DFT results

Q: What does HSE06 give for B2 InY (Pm-3m) (structure optimized with r2SCAN)?
A: The Sharvin conductance per unit area through the (001) plane is 0.344 ×10¹⁵ S/m², the Sharvin conductance per unit area through the (110) plane is 0.358 ×10¹⁵ S/m² and the Sharvin conductance per unit area through the (111) plane is 0.355 ×10¹⁵ S/m².

Q: What does HSE06 give for LaNiIn4 (Cmcm) (r2SCAN structure, axes a < c < b)?
A: The Sharvin conductance per unit area through the (111) plane is 0.418 ×10¹⁵ S/m².

Task: estimate the r2SCAN + spin-orbit coupling result for auricupride (AuCu3) (remark: not checked against measurements).
Answer: Sharvin conductance per unit area through the (001) plane 0.739 ×10¹⁵ S/m², Sharvin conductance per unit area through the (110) plane 0.789 ×10¹⁵ S/m², Sharvin conductance per unit area through the (111) plane 0.787 ×10¹⁵ S/m² and direction-averaged specific Sharvin conductance 0.770 ×10¹⁵ S/m²

Q: What does PBEsol give for AsLaNiO (P4/nmm) (structure optimized with r2SCAN)?
A: The Sharvin conductance per unit area through the (001) plane is 0.0416 ×10¹⁵ S/m², the Sharvin conductance per unit area through the (100) plane is 0.575 ×10¹⁵ S/m², the Sharvin conductance per unit area through the (110) plane is 0.547 ×10¹⁵ S/m², the Sharvin conductance per unit area through the (101) plane is 0.515 ×10¹⁵ S/m² and the Sharvin conductance per unit area through the (111) plane is 0.516 ×10¹⁵ S/m².

Task: estimate the r2SCAN + spin-orbit coupling result for rock-salt PSn (Fm-3m) (structure optimized with r2SCAN).
Answer: Sharvin conductance per unit area through the (001) plane 0.727 ×10¹⁵ S/m², Sharvin conductance per unit area through the (110) plane 0.831 ×10¹⁵ S/m² and Sharvin conductance per unit area through the (111) plane 0.876 ×10¹⁵ S/m²

Task: estimate the r2SCAN result for Lu2PbPd2 (P4/mbm) (structure optimized with r2SCAN).
Answer: Sharvin conductance per unit area through the (001) plane 0.549 ×10¹⁵ S/m², Sharvin conductance per unit area through the (100) plane 0.414 ×10¹⁵ S/m², Sharvin conductance per unit area through the (110) plane 0.410 ×10¹⁵ S/m², Sharvin conductance per unit area through the (101) plane 0.582 ×10¹⁵ S/m² and Sharvin conductance per unit area through the (111) plane 0.584 ×10¹⁵ S/m²

Task: estimate the HSE06 result for Pd2Tl (Pnma) (r²SCAN geometry, b < a < c setting).
Answer: Sharvin conductance per unit area through the (111) plane 0.531 ×10¹⁵ S/m²

Q: What does r2SCAN give for Ge2LaLi (Pnma) (r²SCAN geometry, b < a < c setting)?
A: The Sharvin conductance per unit area through the (111) plane is 0.195 ×10¹⁵ S/m².

Q: What does LAK give for AuLi2Tl (F-43m) (structure optimized with r2SCAN) (remark: the lattice has imaginary phonons at 295 K in one or more functionals)?
A: The Sharvin conductance per unit area through the (001) plane is 0.706 ×10¹⁵ S/m², the Sharvin conductance per unit area through the (110) plane is 0.695 ×10¹⁵ S/m² and the Sharvin conductance per unit area through the (111) plane is 0.709 ×10¹⁵ S/m².

Task: estimate the PBEsol result for LaNi4Si (Cmmm) (DFT-r2SCAN optimised structure, c_0 < a_0 < b_0).
Answer: Sharvin conductance per unit area through the (111) plane 0.612 ×10¹⁵ S/m²

Q: What does LAK give for L12 Ni3Ge (Pm-3m) (r2SCAN structure)?
A: The Sharvin conductance per unit area through the (001) plane is 0.301 ×10¹⁵ S/m², the Sharvin conductance per unit area through the (110) plane is 0.334 ×10¹⁵ S/m² and the Sharvin conductance per unit area through the (111) plane is 0.336 ×10¹⁵ S/m².

Task: estimate the HSE06 result for Sr2Nb5O9 (P4/mmm) (r2SCAN structure).
Answer: Sharvin conductance per unit area through the (001) plane 0.0594 ×10¹⁵ S/m², Sharvin conductance per unit area through the (100) plane 0.301 ×10¹⁵ S/m², Sharvin conductance per unit area through the (110) plane 0.277 ×10¹⁵ S/m², Sharvin conductance per unit area through the (101) plane 0.284 ×10¹⁵ S/m² and Sharvin conductance per unit area through the (111) plane 0.270 ×10¹⁵ S/m²